compound  symmetry  system  experiment  method  remark  result
rhombohedral Sb<sub>2</sub>S<sub>2</sub>Se  R-3m  at p = 4.5 GPa  -  optPBE-vdW  -  lowest optical phonon at the zone centre (negative if imaginary) 62.23 cm⁻¹
YPd  Cmcm  -2.4% uniaxial strain along [010]  -  HSE03  -  calculated band gap 0.00 eV
tetragonal V<sub>4</sub>Au  I4/m  keeping the Ta<sub>4</sub>Au lattice  -  PBEsol  -  lowest optical phonon at the zone centre (negative if imaginary) 73.51 cm⁻¹
orthorhombic ScYPtGa  Amm2  -  -  r2SCAN  -  density of states within about 0.2 eV of the Fermi level 0.680 states/eV per atom; mean Fermi velocity 3.452 10⁵ m/s; Drude plasma energy (mean over directions) 3.362 eV; resistivity times mean free path, ρλ (mean over directions) 16.16 10⁻¹⁶ Ω m²
Mo6SnGe  Pm-3  -  -  PET-OMAD-S (machine-learned potential)  -  shear modulus (Hill average) 118.5 GPa; Young's modulus (Hill average) 303.4 GPa; highest zone-centre vibration of the computed cell 259.6 cm⁻¹; energy of mixing from Mo3Ge and Mo3Sn in the Pm-3n structure 18.54 meV/atom; Poisson's ratio (Hill average) 0.280; longitudinal speed of sound in a polycrystal 6.144 km/s
stannite Cu2HgSiTe4  I-42m  -  -  r2SCAN  -  formation energy -0.15 eV/atom
MgZn7O8  P3m1  +3% biaxial strain in the (0001) plane  -  PBEsol  -  calculated band gap 1.01 eV
CuPt3Al8  Pm-3m  -  -  HSE06  doubtful; without LO-TO splitting  highest zone-center phonon frequency 329 cm-1
triclinic MnPtO<sub>4</sub>  P-1  -  -  r2SCAN  -  hole mass (harmonic mean over directions) 1.253 m_e; largest spin moment on one atom 2.713 μB
ZnO  -  [11-20] axis strained by +2%, remaining dimensions unchanged  -  PBEsol  -  energy relative to the unstrained cell 2.931 meV/atom; uniaxial stress, positive in tension 3.962 GPa
orthorhombic CsKPdCl<sub>4</sub>  Pmmm  -  -  PBEsol  -  formation energy -1.45 eV/atom
trigonal In<sub>6</sub>N<sub>3</sub>PAs<sub>2</sub>  P31m  at p = 8 GPa  -  r2SCAN  -  calculated band gap 0.00 eV
tetragonal TaNi  P4/nmm  -  -  r2SCAN  -  formation energy -0.24 eV/atom
SrCoGa  P4/nmm  -  -  PBEsol  -  lowest optical phonon at the zone centre (negative if imaginary) 84.18 cm⁻¹
rhombohedral InGa<sub>3</sub>P<sub>3</sub>Sb  R3m  +1% biaxial (0001) strain at constant perpendicular cell length  -  SevenNet-0 (machine-learned potential)  -  energy relative to the unstrained cell 1.838 meV/atom; mean in-plane stress, positive in tension 1.180 GPa
triclinic ordered BaAs<sub>0.25</sub>P<sub>2.75</sub>  P1  -  -  LDA  doubtful  hole mass (harmonic mean over directions) 1.016 m_e
orthorhombic NbNi<sub>5</sub>  Cmmm  -  -  vdW-DF-C09  doubtful: it includes the strain energy of another functional's geometry  formation energy -0.21 eV/atom
cubic MgTiAuZn  F-43m  keeping the MgZrAuZn lattice  -  PBEsol+DMFT  -  largest lasting moment of a d shell in the paramagnet 0.398 μB; largest instantaneous moment of a d shell 1.819 μB; mass enhancement of the quasiparticles 1.290
monoclinic SnGeMnTe<sub>4</sub>  Cm  -  -  PBEsol  -  density of states within about 0.4 eV of the Fermi level 0.450 states/eV per atom; spin polarisation near the Fermi level 15.88 %; shear modulus (Hill average) 11.90 GPa; Young's modulus (Hill average) 32.31 GPa; highest zone-centre vibration of the computed cell 201.4 cm⁻¹; largest spin moment on one atom 3.571 μB
tetragonal Al<sub>4</sub>SnSiTe<sub>2</sub>  I-4  -  -  PBEsol  -  volume 28.0 Å³/atom
BaCaAuP  F-43m  -  -  PBEsol0  -  calculated band gap 1.40 eV
LiYS2  I41/amd  -1.6% biaxial strain in the (001) plane  -  PBEsol  -  volume 19.4 Å³/atom
Hf2ZrGeO8  C222  -  -  SCAN+rVV10  -  volume 12.9 Å³/atom
rhombohedral Pb<sub>3</sub>SnO<sub>6</sub>  R-3  at p = 1.5 GPa  -  r2SCAN  -  volume 14.2 Å³/atom
rhombohedral TaS<sub>2</sub>  R-3m  applied [11-20]–[1-100] shear of +2.25%  -  rev-vdW-DF2  -  density of states within about 0.2 eV of the Fermi level 0.504 states/eV per atom; mean Fermi velocity 5.255 10⁵ m/s; energy relative to the unstrained cell 2.035 meV/atom; shear stress 1.492 GPa
orthorhombic Al<sub>3</sub>GaSb<sub>2</sub>Bi<sub>2</sub>  Fmm2  -1% axial strain in the [010] direction  -  r2SCAN  without LO-TO splitting  highest zone-center phonon frequency 322 cm-1
orthorhombic AgSnSb<sub>2</sub>  Cmmm  -  -  PBEsol  -  volume 25.4 Å³/atom
tetragonal LaRuGe<sub>3</sub>  I4mm  -  -  LDA  -  density of states within about 0.2 eV of the Fermi level 0.376 states/eV per atom
α-CuInSe<sub>2</sub>  -  -  band gap = 1.02 eV (chalcopyrite, approximate)  M05  -  calculated band gap 1.68 eV
tetragonal Sn<sub>4</sub>PbSe<sub>5</sub>  I4/m  -  -  SOGGA  -  volume 26.3 Å³/atom
tetragonal Ba<sub>2</sub>TaSnO<sub>6</sub>  P4/mmm  at p = 8 GPa  -  PBEsol  -  density of states within about 0.2 eV of the Fermi level 0.270 states/eV per atom
Ga3AlN4  P-43m  +0.8% uniaxial strain along [001]  -  GFN1-xTB (tight binding)  -  volume 12.8 Å³/atom